Computed values

Nb3Co2RuSi3 [Amm2]; mBEEF; magnetic moment 0.15 μB/atom
Cu4MnTe2Se2 [C2]; TM; magnetic moment 0.35 μB/atom
AlCu2Co [#160]; PBEsol; magnetic moment 0.25 μB/atom
Cu6La2Sr, thin film exposing the (10-10) face, about 13 Å thick ({11-20} on the underlying hexagonal axes), with Li for the outermost Cu; HSE06; magnetic moment 0.14 μB/atom
AlFe2 [#164]; LDA; magnetic moment 1.27 μB/atom
VCrRbCl6, thin film exposing the (11-20) face, about 9 Å thick, with I for the outermost Cl; PBEsol; magnetic moment 0.67 μB/atom
V4Se3S5 [Cm]; LDA; magnetic moment 0.12 μB/atom
Ga3Co4Mg [#166], (11-20) face, 4.0 Å film; r²SCAN; magnetic moment 0.80 μB/atom